formula, space group, system, theory, remark, result
zinc blende SiC, -, "Au at an interstitial site (Au_i), q = +1, n_def = 1 × 10²⁰ cm⁻³, no scattering by free carriers", r2SCAN + T-matrix and Boltzmann transport, this method missed its lab check on dopants that give free carriers; the defect's scattering is probably a little low, average rate of phonon scattering by defects at 2 THz from bond-stiffness changes alone 0.12 ns⁻¹; average rate of phonon scattering by defects at 3 THz from bond-stiffness changes alone 0.74 ns⁻¹; average rate of phonon scattering by defects at 4 THz from bond-stiffness changes alone 3.2 ns⁻¹; average rate of phonon scattering by defects at 6 THz from bond-stiffness changes alone 42 ns⁻¹; average rate of phonon scattering by defects at 8 THz from bond-stiffness changes alone 160 ns⁻¹; average rate of phonon scattering by defects at 12 THz from bond-stiffness changes alone 200 ns⁻¹
amorphous In-Ga-Zn oxide (In:Ga:Zn = 1:1:4), -, "Zn atom (with a share of the trapped electrons; neighbours O at 1.96, 1.99 and 2.04 Å; nearest metal Zn at 2.48 Å; 2.11 Å from the defect) at an O vacancy holding one H (charge -1; as H on metal; the missing O was bonded to 1 In, 1 Ga and 2 Zn; nearest metals Zn at 1.6 Å, In at 1.6 Å, Zn at 2.1 Å, Zn at 2.4 Å and Ga at 2.9 Å)", DFT-r2SCAN, "such values missed their lab check; a learned potential made the glass; it may ionize in a larger cell; metals trap two of the electrons, and in HSE06 such forms are almost never as stable as charge +1", ⁶⁷Zn quadrupolar coupling constant C_Q 27.0 MHz; asymmetry parameter of the nuclear quadrupole interaction 0.16
non-crystalline In–Ga–Zn oxide with [In]:[Ga]:[Zn] = 1:3:2, -, "Ga atom (bonded to 5 O at 1.87 to 2.22 Å), undefected host, quenched structure no. 2", HSE06 on r2SCAN geometries, such values missed their lab check; a learned potential made the glass, NQCC C_Q for Ga-71 40.2 MHz
NiAl, Pm-3m, "uniaxial tension along [111] superimposed on a constant hydrostatic pressure of 4 GPa, other stress components relaxed, stress and strain relative to the hydrostatic state", DFT-r2SCAN, -, minimum eigenvalue of the acoustic tensor at 12.5% tensile strain 19.2 GPa